Simulation summary

Calculations on a 2D sheet of Hf1 S6 Sn2 in C2/m (1 layer) with rev-vdW-DF2 yield a formation energy of -0.8 eV/atom. Calculations on VW3N4 in Imm2 with PBEsol yield a formation energy of -0.6 eV/atom.